First-principles data

At the DD-PBE0 on HSE06 geometries level, W on In's site next to Zn on Ga's site in InGaZnO4 in P2/m (Ga and Zn ordered in rows, charge +1, spin 1/2, on the In site with 6 O at a mean 2.19 Å, about C1 symmetry, nucleus: Zn with 4 O at 1.96 to 2.04 Å, 3.61 Å from the atom with the most spin) shows a quadrupole coupling constant of ⁶⁷Zn of 8.85 MHz and a Voronoi atomic spin population ρ of 0.002 electrons.
At the r2SCAN+rVV10 level, the band of the Ru-C stretch of C bonded to O and Ru (one mode per cell) at the reacting site after the step O-Ru(C5H5)(CO)2* + H2O → O-Ru(OH)(CO)2* + CpH (earlier: RuCpEt(CO)2 binds at O-H and loses Et as C2H6) on α-cristobalite SiO2(101) with 4.9 single silanols per nm² (1.6 nm² cell) (remark: such values missed their lab check in r2SCAN+rVV10; the product may have lower forms) shows a band position (harmonic approximation) of 578 cm^-1 and a harmonic frequency ω of the deuterated analog (D for H) of 574 cm^-1.
At the HISS level, an interstitial W atom in m-hafnium dioxide (μ_tot(q = +2) = 0 μB, μ_tot(q = +1) = 1 μB) (remark: the host also self-traps holes; such values missed their lab check) shows an Eem^vert (h⁺ capture, initial q = +1) of 3.24 eV and an E_opt (vertical), hole photoionization to the valence band from charge +2 of 6.07 eV.
At the GGA-PBEsol level, interstitial B at the tetragonal MoSi2(110)/Ti-terminated TiN(111) interface (1 solute per 0.71 nm², 4:9 surface unit cell match, twist angle 0.1°, TiN strain 0.9% and 0.6%) (remark: not checked against measurements; an idealized interface, with no sites tried inside the TiN) shows a segregation energy of the most favorable segregation site, with respect to an interstitial site in bulk MoSi2 (negative for binding) of -1.48 eV.
According to ωB97M-V with measured sublimation enthalpies, the reaction Ir(CH2CHCH2)3(g) → Ir(s) + CH2CCH2(g) + 3 C2H2(g) + 5/2 H2(g) (remark: this method missed its lab check) has a ΔH_298K for the reaction of 6.75 eV.
At the RPBE//r2SCAN+rVV10 level, the etch step Br2(g) → Br (on a further Ge) + Br (on the site's neighbour Ge and the site's own Ge), with the surface's Ge-Ge (the named bond) parted (the first reaction of Br2 near the Ge-Ge back bond of (*Ge)2(*GeBr)GeBr) on Ge(100)-(2×1), with one Br on each dimer atom (1.28 nm² cell) (remark: not checked against measurements) shows a binding energy of the reactant to the surface (negative if bound) of 0.12 eV and an energy of the product state with respect to the non-interacting reactants of 1.23 eV.
According to r²SCAN, a Zn atom (bonded to 5 O at 2.02 to 2.17 Å) in a-In–Ga–Zn–O with cation ratio In:Ga:Zn = 5:1:3 (melt-quench model no. 6, without defects) (remark: such values missed their lab check; a learned potential made the glass) has a QCC C_Q for Zn-67 of 14.9 MHz and a quadrupole asymmetry parameter η of 0.82.
According to r²SCAN, the complex formed by a Mg vacancy defect and substitutional Al on the Mg site in periclase (magnesia) (minimum-energy configuration at every charge state) (remark: not checked against measurements) has a lowest principal value of the force dipole tensor at defect charge q = -1, Fermi level at the top of the valence band (positive when it dilates the crystal) of -4.1 eV, an intermediate principal value of the elastic dipole tensor (positive = expansive) for charge state -1, Fermi level at the VBM of -1.9 eV and a most positive principal value of the elastic dipole tensor for charge state -1, Fermi level pinned at the VBM (positive for an expansive defect) of -1.5 eV.
At the r2SCAN+rVV10//rev-vdW-DF2 level, the reaction HCOOH* → HCO* + OH* on Ru(0001) precovered with 9.8 O per nm² (1.02 nm² cell) (remark: not checked against measurements) shows a reaction energy with each species adsorbed separately of 0.44 eV.
At the G0W0@ωB97X-D3(BJ)//ωB97X-D3(BJ) level, gaseous MoF5(SMe) (name: pentafluoro(methanethiolato)molybdenum) (remark: not checked against measurements) shows a BE of occupied level 1 (levels counted from the highest, degeneracies grouped) of 10.7 eV, a BE of occupied level 2 (levels counted from the highest, degeneracies grouped) of 11.5 eV, a BE of occupied level 3 (levels counted from the highest, degeneracies grouped) of 13.8 eV, a BE of occupied level 4 (levels counted from the highest, degeneracies grouped) of 14.1 eV, a BE of occupied level 5 (levels counted from the highest, degeneracies grouped) of 14.4 eV and a BE of occupied level 6 (levels counted from the highest, degeneracies grouped) of 14.6 eV.
According to r2SCAN+rVV10, pristine rutile SnO2(110) after adsorption of 3.1 HBr/nm² (simulation cell with a 1.29 nm² cross-section parallel to the surface) (remark: sensitive to the slab's thickness) has a back bonds broken per computational cell of 0.
According to optB86b-vdW on r2SCAN geometries, vacancy-mediated In diffusion in cubic HfC (hafnium monocarbide) in Fm-3m (substitutional on the C site, paired with a C vacancy, chemical potentials limited by the elemental phases or spontaneous vacancy formation, competing compounds neglected) (remark: the same calculation in r2SCAN missed its lab check; diffusion in real samples may be far faster) has a Q with thermal equilibrium vacancies (Hf-rich limit) of 3.54 eV and a Q with thermal equilibrium vacancies (C-rich limit) of 4.96 eV.
According to HISS, an interstitial H atom near the interface of a HfO2 layer on Ge(001) (0.2 Å into the amorphous HfO2 from interface 1, the upper (001) face of Ge against HfO2, bonded to 1 O at charge +1, bonded to 1 O at charge -1, Fermi level at the VBM of Ge, against H2 molecules) (remark: one site in one model; includes a wider rearrangement of the stack; its depth differs with its charge; not checked against measurements) has a formation energy, charge state +1 of -1.37 eV.
According to r²SCAN, a substitutional Y dopant in cubic Nb (niobium metal) in Im-3m (remark: the same calculation in PBEsol missed its lab check) has a V_rel of 9.9 Å3, a strain derivative of the formation energy under tensile biaxial strain in the (110) plane of -50 meV/% and a strain coefficient of the formation energy for uniaxial stress along [100], tension positive of -32 meV/%.
According to binary-encounter-Bethe (BEB) theory on G0W0 levels//ωB97X-D3(BJ), gaseous SiH2(NH2)2 (name: diaminosilane) (remark: not checked against measurements) has a total electron-impact ionization cross section Q_ion(10 eV) of 0.0110 Å², a total electron-impact ionization cross section Q_ion(12 eV) of 0.461 Å², a total electron-impact ionization cross section Q_ion(15 eV) of 1.52 Å², a total electron-impact ionization cross section Q_ion(20 eV) of 3.65 Å², a total electron-impact ionization cross section Q_ion(30 eV) of 6.73 Å² and a total electron-impact ionization cross section Q_ion(50 eV) of 9.16 Å².
According to HSE, an O vacancy with added S near the interface of amorphous SiO2 on amorphous InGaZnO4 (3.3 Å into the amorphous InGaZnO4 from interface 1) (remark: one site in one model) has a total spin magnetization in charge state +2 of 0.00 Bohr magnetons, a length of the shortest bond formed by the S atom, with O, charge state +2 of 1.639 Å and an atomic charge of S in the intrinsic atomic orbital basis, charge state +2 of 0.18 e.
At the r²SCAN level, the complex formed by an interstitial H atom and substitutional O on the C site in 4H-silicon carbide (at the k site of the C sublattice, magnetization 1 μB (charge state 0) and 0 μB (charge state -1), metastable geometry in charge state 0) (remark: one vibration describes it poorly; one charge would lose its carrier to a band; from an extrapolated curve; such barriers missed their lab check, and real ones can be far lower) shows a non-radiative electron-capture barrier by Marcus theory, starting from charge state 0 of 0.32 eV, a classical h⁺ capture barrier (CCD curve crossing, q_initial = -1) of 0.80 eV and a hole capture barrier from Marcus theory (initial charge state -1) of 0.36 eV.
At the r2SCAN+rVV10 level, a surface Al atom (bonded to 3 N, and to N of the adsorbate; 0.1 Å above the adsorbate-free surface's top heavy atom; one of 3 alike) beside reacted W(NtBu)2(NMe2)2 (split into C10H24N3W (on Al and N) and C2H6N (on Al)) on bare AlN(10-10) surface (0.59 nm⁻² coverage) (remark: other products may be lower) shows a smallest bonded Al–N distance of 1.79 Å, a largest bond length d(Al–N) of 1.93 Å and a bond length between surface Al and adsorbate N of 2.00 Å.
According to r2SCAN+rVV10, HBr on the clean TiO2-terminated tetragonal SrTiO3(001) surface (non-dissociative adsorption, θ = 0.83 nm⁻²) (remark: the real surface's reconstruction is left out; at best metastable, as a reacted form is lower in r2SCAN+rVV10) has a deformation energy of the substrate of 0.03 eV, an adsorbate deformation energy of 0.00 eV, an interaction energy of the deformed adsorbate and surface of -0.41 eV, a change in nonlocal dispersion energy on adsorption of -0.14 eV, an adsorption ΔZPE of 0.03 eV and a highest-frequency harmonic mode of the adsorbate of 2595 cm^-1.
According to r²SCAN, Ar trapped at a vacancy of Si in IrSi in Pnma (Ar next to 6 Ir and 2 Si) has a shortest Ar-Ir interatomic distance of 2.52 Å, a shortest Ar-Si interatomic distance of 2.98 Å and an off-center displacement of Ar from the vacancy at the nearest ideal Si site of 0.29 Å.
At the optB88-vdW on rev-vdW-DF2 geometries level, an ordered monolayer of the sulfonic acid C12H26O3S (R-SO3H → RSO3* + H*, R = dodecyl, H* on a surface anion) on pristine α-Al2O3(1-102) (remark: this kind of calculation missed its lab check) shows a surface coverage giving the lowest energy per molecule, out of 2.74 and 4.11 of 4.11 molecules/nm².
According to r²SCAN, an O atom (bonded to 3 In and 1 Zn; 3.76 Å from the defect) at an O vacancy holding one H (charge -1; as H on metal; the missing O was bonded to 1 In and 2 Zn; nearest metals Zn at 1.9 Å, Zn at 2.0 Å, In at 2.4 Å, In at 2.7 Å and Zn at 2.8 Å) in amorphous In-Ga-Zn oxide (In:Ga:Zn = 5:1:6) (remark: such values missed their lab check; a learned potential made the glass; metals trap two of the electrons, and in HSE06 such forms are almost never as stable as charge +1) has a C_Q (e²qQ/h) of ¹⁷O of 1.22 MHz and a quadrupole asymmetry parameter η of 0.57.
According to rev-vdW-DF2, SiBr adsorbed on Si-terminated Mo3Si(110) with 17.7 × 10¹⁴ atoms/cm² of predeposited Si (1.35 nm² of surface per periodic cell) (remark: the surface itself rearranges; the search may have missed a lower arrangement of the layer) has a Bader charge on the adsorbate (net) of -0.02 e, a ΔWF on adsorption of 0.04 eV and a harmonic ν_max of the adsorbate of 405 cm^-1.
According to G₀W₀@r2SCAN + r2SCAN relaxation energies, substitutional W on the Be site in alpha-beryllia (remark: spin-orbit coupling matters here, and is left out; less sure for a partly filled d or f shell; an unsure finite-size correction; the host's gap may be too narrow; not converged with the cell's size; not checked against measurements) has a (3+/4+) CTL above the VBM of 1.81 eV, a (3-/2-) CTL above the VBM of 9.32 eV and a (4-/3-) CTL above the VBM of 9.75 eV.
According to r²SCAN, an O atom (neighbours Ga at 1.91 Å (which has 4 O), Ga at 1.95 Å (4 O), Ga at 2.05 Å (5 O), Ga at 2.23 Å (5 O); 2.84 Å from the defect) at an O vacancy with one H 2.1 Å away (charge -1; as H on metal; the missing O was bonded to 3 Ga; the metals nearest to the vacant site are Ga at 1.7 Å, In at 1.7 Å, Ga at 2.7 Å, Ga at 3.3 Å and Ga at 3.4 Å) in a-InGaO (In:Ga = 1:1) (remark: not checked against measurements; a learned potential made the glass; metals trap two of the electrons, and in HSE06 such forms are almost never as stable as charge +1; includes a lasting rearrangement of the glass; without the cell's charged background, about 0.2 eV higher per unit of positive charge; with the core hole its sign may differ) has an O 1s BE shift (initial state only) vs. mean O BE of the defect-free film of 1.25 eV and an O 1s binding energy shift without final-state effects, relative to the same atom in the absence of the defect of 0.91 eV.
According to ωB97M-V/C-PCM//B3LYP-D4, neutral Ge–Si bond hydrolysis in Ge(SiH3)(OH)2–SiH3 (SiGe cluster model) in water (no further explicit waters, etchant at 1 mol/L, direct path with no adduct) (remark: this method missed its lab check; the change with temperature is unreliable; ωB97M-V's barriers for Ge and SiGe are far above those from measured etch rates) has a log10 of the per-bond transition state theory rate in s⁻¹ at 80 °C in pure H2O of -15.1 and a log10 of the per-bond transition state theory rate in s⁻¹ at 160 °C in pure H2O of -10.7.
At the optB88-vdW//rev-vdW-DF2 level, the reaction CCHCHO* → CHCHC* + O* on Pt(111) (remark: the same calculation in rev-vdW-DF2 missed its lab check) shows a forward barrier Ea,fwd, referenced to the adsorbed reactant of 2.06 eV.
At the harmonic transition-state theory on r2SCAN+rVV10//rev-vdW-DF2 level, the reaction Co(Me-amd)2* → Co(CH3NC(CH3)NCH2)(Me-amd)* + H* on Co/Si-terminated CoSi(100) precovered with 2.6 N(CH3)2 per nm² (1.56 nm² cell, Me-amd: N,N'-dimethylacetamidinate) (remark: the same calculation in rev-vdW-DF2 missed its lab check on clean surfaces' barriers; the energy of spin polarization is rev-vdW-DF2's; the slab's lower magnetic state isn't used; may be too fast, as any rise to the separated fragments isn't counted; may be bound too weakly, as this method favours another spin) shows a base-10 logarithm of the forward reaction rate constant in s⁻¹ at 200 °C of 6.8, a base-10 logarithm of the forward reaction rate constant in s⁻¹ at 300 °C of 8.0 and a base-10 logarithm of the forward reaction rate constant in s⁻¹ at 400 °C of 8.8.
According to HSE, the complex formed by an O vacancy defect and substitutional Ga on the Hf site in ordered Hf0.5Zr0.5O2 in Pc (polar orthorhombic phase, Hf and Zr in alternate (001) planes, charge +2, spin 1/2, on the O site with 2 Hf and 1 Zr at a mean 2.11 Å, about C1 symmetry, nucleus: O with 1 Ga at 2.01 Å, 1 Zr at 2.32 Å and 1 Hf at 2.41 Å, with the most spin) has a PAW-sphere p spin population of the atom of 0.696 electrons.
According to ωB97M-V/SMD//B3LYP-D4, neutral Si–Ge bond hydrolysis in Si(OH)3–Ge(SiH3)3 (SiGe cluster model) in water (in neat water with 3 additional explicit waters, associative route) (remark: this method missed its lab check; ωB97M-V's barriers for Ge and SiGe are far above those from measured etch rates) has an effective activation Gibbs energy at 25 °C (maximum rise above the lowest preceding minimum, reactants included) of 64.6 kJ mol⁻¹ and a log10 of the per-bond transition state theory rate in s⁻¹ at 25 °C in pure H2O of 1.5.
According to r²SCAN, an In atom (bonded to 6 O; 3.93 Å from the defect) at an O vacancy (charge +2; the missing O was bonded to 4 Zn; nearest metals Zn at 2.0 Å, Zn at 2.4 Å, Zn at 2.8 Å, Zn at 2.8 Å and Zn at 3.1 Å) in amorphous In-Zn oxide (In:Zn = 1:2) (remark: not checked against measurements; a learned potential made the glass; includes a lasting rearrangement of the glass; without the cell's charged background, about 0.2 eV higher per unit of positive charge; with the core hole its sign may differ) has an In 1s BE shift (initial state only) vs. mean In BE of the defect-free film of -0.13 eV and an In 1s binding energy shift without final-state effects, relative to the same atom in the absence of the defect of 0.05 eV.
At the r2SCAN molecular dynamics level, the recoil ejection of WO from the surface of initially clean W(110) with 1.2 O atoms added per nm² (outward-normal kick to the whole WO group incl. shared ligands, 10 W-W and 2 O-W bonds to the surface, W 1.16 Å below the highest atom, 0.85 nm² cell, 0 K, single trajectory at 11.56 eV recoil) shows a potential energy gain after 16.13 fs of 1.48 eV, a potential energy gain after 33.46 fs of 3.29 eV, a potential energy gain after 54.46 fs of 4.69 eV, a potential energy gain after 78.46 fs of 6.83 eV, a potential energy gain after 105.46 fs of 7.99 eV and a potential energy gain after 138.46 fs of 9.45 eV.